DFT results

Ba2Sr3Ga4 in P21/c by r2SCAN → field gradient Vzz (Ba) -9.22 ×10²¹ V/m², field gradient's asymmetry (Ba) 0.80, quadrupole coupling size (Ba) 52.6 MHz, highest NQR line (Ba) 29.0 MHz
NbZn2Ga in P4/mmm by r2SCAN → mean Bader charge (Nb) 0.78 e, mean Bader charge (Zn) -0.21 e, mean Bader charge (Ga) -0.36 e
Sr2Cu3ZnGa4 in P-4m2 by r2SCAN → nearest neighbours (Cu–Ga) 2.51 Å, nearest neighbours (Zn–Ga) 2.53 Å, nearest neighbours (Sr–Ga) 3.28 Å
CsRbPb2Bi2 in Imm2, no. 44 by r²SCAN+rVV10 shifted to the HSE06 gap → refractive index at 589 nm (along a) 4.88, refractive index at 589 nm (along b) 2.58, refractive index at 589 nm (along c) 3.69